Within CCSD(T)//PBE0-D3(BJ), the gas-phase reaction Sn(OMe)4 + H2O → Sn(OH)(OMe)3 + MeOH (remark: not checked against measurements; the saddle lies below the separated products; the reactants first form a complex; the barrier from the reactants' complex may be much higher) is found to have a Δ‡H (one step, 298 K, from separated reactants) of -11.8 kJ/mol.
Within PBEsol on HSE06 geometries, carbon at an interstitial site (C_i) in wurtzite aluminium nitride (P6_3mc) (charge +3, spin 1/2, about C3v symmetry, nucleus: N with 4 Al at 1.85 to 1.92 Å, 4.54 Å from the atom with the most spin, mean of 3 alike) (remark: this charge is never the stable one; a lower, rearranged state exists) is found to have an a_iso(¹⁴N) of 2.73 MHz, a ¹⁴N anisotropic hyperfine constant b (A∥ = a + 2b) of 0.49 MHz, a CQ(¹⁴N) of 0.41 MHz and a net spin within the atom's Voronoi cell of 0.010 electrons.
Within RPBE-D3//r2SCAN+rVV10, SiMe4 adsorbed on amorphous SiO2 with 4.1 Si-CH3 per nm² (undissociated, 0.69 molecules/nm²) (remark: not checked against measurements; one small patch, and a learned potential made the glass) is found to have an electronic adsorption energy ΔE_ads, exothermic negative of -0.44 eV.
Within ωB97M-V/SMD//B3LYP-D4, TS3 (Si–N bond cleavage by H2SO4, Si nitride model cluster Si(NH2)3-N(SiH3)2, aqueous phase) (3 further explicit waters, etchant at 1 mol/L, its parts already together, associative path; at this point: H transfer) is found to have a Wiberg index of the scissile Si–N bond to the leaving group of 0.71, an IAO charge on the central Si atom of 1.75 e and a leaving N atom charge (IAO) of -1.34 e.
Within PBEsol on HSE06 geometries, interstitial H (charge +1; 0.4 Å into the amorphous SiO2 from the interface; nearest its centre are H at 0.0 Å, O at 1.0 Å and O at 2.2 Å) in a stack of amorphous SiO2 with a monoclinic HfO2(001) overlayer (remark: atoms' shifts narrowly missed their lab check; one small model of the interface) is found to have a defect-induced Hf 4f XPS binding energy shift in the initial-state approximation for the one atom of the higher-valued of 2 types located 2.7 Å from the center of the defect of 0.86 eV, a defect-induced initial-state Si 2p core-level shift for one atom 2.9 Å from the defect center of 0.42 eV, a defect-induced O 1s XPS binding energy shift in the initial-state approximation for the one atom of the lower-valued of 2 types located 2.9 Å from the center of the defect of 0.31 eV, a defect-induced O 1s XPS binding energy shift in the initial-state approximation for the one atom of the higher-valued of 2 types located 2.9 Å from the center of the defect of 0.48 eV, a defect-induced initial-state O 1s core-level shift for one atom 3.0 Å from the defect center of 0.32 eV and a defect-induced initial-state O 1s core-level shift for one atom 3.1 Å from the defect center of 0.43 eV.
HfIr3 (Pm-3m) (r2SCAN-relaxed structure) was studied in DFT-PBEsol, where its ρ₀λ product (constant mean free path approximation) equals 7.93 ×10⁻¹⁶ Ω m².
Within DFT (r2SCAN), ZrO2 (polar orthorhombic Pca2₁) doped with Sc on 6.25% of the cation sublattice and charge-balanced by vacancies on 1.56% of O sites (in-plane cell vectors of the polar phase's (001) plane scaled by +2% biaxial strain, own orientation of lowest energy, one special quasi-random Zr30Sc2O63 cell) (remark: not checked against measurements) is found to have a shortest pseudocubic lattice parameter of 5.016 Å, an intermediate-length cell edge in the pseudocubic setting of 5.172 Å and a pseudocubic long-axis length of 5.382 Å.
atomic F adsorbed on a free monolayer of WS2 (adsorbate density 0.72 nm^-2) was studied in RPBE-D3//r2SCAN+rVV10 (remark: not checked against measurements), where its electronic adsorption energy ΔE_ads, exothermic negative equals -1.38 eV and its E_ads (vs. ½ F2) equals -0.40 eV.